SnTe3O8 (#206), substitutional antimony on the tellurium site (Sb(Te))
functional: HSE
ε(1+/0) − Ev: 1.33 eV
Ec − ε(1+/0): 3.32 eV
ε(0/1-) − Ev: 1.53 eV
Ec − ε(0/1-): 3.12 eV

Mn2VO3(PO4) (Cm), (010) surface, ending in Mn over O, from the bulk band edges
functional: r2SCAN+U
electron affinity (EA): 3.96 eV

wurtzite AlN (P63mc), Ge on Al's site next to S on N's site
functional: HSE
metastable ε(2+/1+) − Ev: 3.90 eV
metastable Ec − ε(2+/1+): 1.69 eV
metastable ε(1+/0) − Ev: 3.86 eV
metastable Ec − ε(1+/0): 1.74 eV

ZnS, F migration by the interstitial mechanism, zinc-blende, charge -1
functional: HSE
remark: this method missed its lab check
migration energy Em for 3D transport: 1.31 eV

NiMnF6(01-12) (#148), F termination above 2 F, from the bulk band edges
functional: HSE
electron affinity (EA): 6.52 eV

Ni3Ge2(100) (#51), half a layer of NiGe2 termination above 2 Ni
functional: r²SCAN
surface energy: 1.75 J/m^2

GdAl0.75Ga0.25O3 (#62), chemically disordered alloy
functional: r²SCAN
avg. NN spacing (Al–O): 1.91 Å
avg. NN spacing (Ga–O): 1.97 Å

Li4Ta3NbO12 (#146), substitutional europium on the lithium site (Eu(Li)), under growth conditions most conducive to the defect, on the 3a site at (0, 0, 0)
functional: r2SCAN with HSE06 band edges
remark: further charges may be stable
midgap formation energy: -0.61 eV

Ag2F5(1-10) (#2), F termination above F and Ag2F2
functional: r²SCAN
WF: 7.88 eV

Cu2ZnSn0.625Ge0.375S4 (Pmn21), random alloy
functional: r²SCAN
avg. NN spacing (Sn–S): 2.43 Å
avg. NN spacing (Ge–S): 2.27 Å

Ca4GeP4 (#137), self-localized electron
functional: r²SCAN
remark: no self-trapped carrier was found
self-trapping energy EST: 0.00 eV

Ga4SiO8 (C2/m), interstitial O, in the growth that favours it most
functional: r2SCAN with HSE06 band edges
midgap formation energy: 2.96 eV

ScAl3C3 (P63/mmc), (10-12) surface, ending in half a plane of C over Al, from the bulk band edges
functional: r²SCAN
electron affinity (EA): 4.02 eV

monoclinic ZrO2 (#14), complex of substitutional yttrium on the zirconium site and substitutional germanium on the zirconium site (Y(Zr)–Ge(Zr))
functional: HSE
binding energy Eb (positive = bound) for Ge(Zr) (q = +1) + Y(Zr) (q = -1) → (Ge(Zr)-Y(Zr)) (q = 0): 0.62 eV
binding energy Eb (positive = bound) for Ge(Zr) (q = 0) + Y(Zr) (q = -1) → (Ge(Zr)-Y(Zr)) (q = -1): 0.30 eV
binding energy Eb (positive = bound) for Ge(Zr) (q = -2) + Y(Zr) (q = -1) → (Ge(Zr)-Y(Zr)) (q = -3): -0.22 eV

YAM (Y4Al2O9), neutral aluminum monovacancy (V(Al)), 4e site (0.46, 0.17, 0.12), under Al-rich conditions
functional: r²SCAN
defect formation energy: 11.14 eV

BS2 (#14), substitutional arsenic on the sulfur site (As(S)), Wyckoff position 4e (0.39, 0.74, 0.78), at the chemical potential limit most favorable to the defect
functional: r2SCAN+rVV10 with HSE06 band edges
midgap formation energy: 1.22 eV

half-Heusler ZrPtSn(100), ZrSn termination above Pt, from the bulk band edges
functional: HSE
ionization potential: 4.55 eV

LuY3O6 (#5), native lutetium interstitial (Lu(i))
functional: r2SCAN with HSE06 band edges
remark: further charges may be stable
ZPL (h⁺ capture at q = +2): 3.97 eV
reorganization energy for hole capture by the q = +2 defect: 0.90 eV
average phonon energy ⟨ħω⟩ for hole trapping at a defect of charge +2: 52 meV
lower-bound Huang-Rhys factor for capture of a hole by the defect with charge +2: 17.5
classical activation energy for non-radiative capture of a hole by the defect with charge +2: 2.61 eV
PL band maximum ħω_max for radiative capture of a VBM hole in charge state +2: 3.07 eV

C6H4CuN5(011) (#2), half a layer of H termination above H, from the bulk band edges
functional: HSE
ionization potential: 4.86 eV

Co3Pt5(110) (#65), CoPt termination above CoPt and CoPt
functional: r²SCAN
WF: 4.66 eV

WMnB(100) (#62), B termination above Mn
functional: r²SCAN
displacement of surface boron atoms away from the middle of the slab: -0.24 Å

Cu2GaBSe4(110) (#82), Se termination above CuGa, from the bulk band edges
functional: HSE
ionization potential: 5.61 eV

φ-AgIn2(101) (#140), In termination above Ag
functional: r²SCAN
WF: 4.15 eV

GeTe2 (I-42d), (001) surface, ending in 2 Te over Ge, from the bulk band edges
functional: HSE
electron affinity (EA): 4.54 eV

Ag2Ga2TeS3 (#5), substitutional cobalt on the gallium site (Co(Ga)), optimal growth conditions for forming the defect
functional: r2SCAN with HSE06 band edges
formation energy in the +2 charge state with the Fermi level at the valence band maximum: 0.86 eV
formation energy in the +1 charge state with the Fermi level at the valence band maximum: 0.89 eV
formation energy in the 0 charge state with the Fermi level at the valence band maximum: 0.74 eV
formation energy in the -1 charge state with the Fermi level at the valence band maximum: 1.51 eV
formation energy in the -2 charge state with the Fermi level at the valence band maximum: 4.01 eV

Sr2ZrO4 (#55), substitutional nitrogen on the oxygen site (N(O)), Wyckoff position 4g (0.21, 0.05, 0), chemical potential limit giving the lowest defect formation energy
functional: r2SCAN with HSE06 band edges
remark: further charges may be stable
formation energy in the +3 charge state with the Fermi level at the valence band maximum: -2.25 eV
formation energy in the +2 charge state with the Fermi level at the valence band maximum: -1.26 eV
formation energy in the +1 charge state with the Fermi level at the valence band maximum: 0.30 eV
formation energy in the 0 charge state with the Fermi level at the valence band maximum: 1.72 eV
formation energy in the -1 charge state with the Fermi level at the valence band maximum: 3.73 eV

Y2ZnO4 (C2/m), Y on Zn's site, in the growth that favours it most
functional: r2SCAN with HSE06 band edges
formation energy in the +1 charge state with the Fermi level at the valence band maximum: -1.48 eV
formation energy in the 0 charge state with the Fermi level at the valence band maximum: 2.05 eV
formation energy in the -1 charge state with the Fermi level at the valence band maximum: 5.32 eV
formation energy in the -2 charge state with the Fermi level at the valence band maximum: 8.76 eV
formation energy in the -3 charge state with the Fermi level at the valence band maximum: 12.33 eV

ZrRu6P4 (P-6m2), (10-10) surface, ending in half a plane of Ru over 2 P
functional: r²SCAN
WF: 4.45 eV

Ca7NbSi4O17F (#7), substitutional aluminum on the silicon site (Al(Si)), under growth conditions most conducive to the defect, on the 2a site at (0.03, 0.43, 0.45)
functional: r2SCAN with HSE06 band edges
formation energy in the 0 charge state with the Fermi level at the valence band maximum: 1.86 eV
formation energy in the -1 charge state with the Fermi level at the valence band maximum: 2.97 eV

Y2AgSe(110) (#63), Ag termination above Y
functional: r²SCAN
displacement of surface silver atoms away from the middle of the slab: -0.12 Å

K3NbSe4 (#62), substitutional manganese on the niobium site (Mn(Nb))
functional: r2SCAN+rVV10 with HSE06 band edges
remark: further charges may be stable
ZPL (h⁺ capture at q = -1): 1.54 eV
reorganization energy for hole capture by the q = -1 defect: 0.55 eV
average phonon energy ⟨ħω⟩ for hole trapping at a defect of charge -1: 17 meV
lower-bound Huang-Rhys factor for capture of a hole by the defect with charge -1: 32.1
classical activation energy for non-radiative capture of a hole by the defect with charge -1: 0.44 eV
PL band maximum ħω_max for radiative capture of a VBM hole in charge state -1: 0.99 eV

BaP2 (P21/c), (001) surface, ending in P over Ba and P
functional: r2SCAN+rVV10
surface energy: 0.78 J/m^2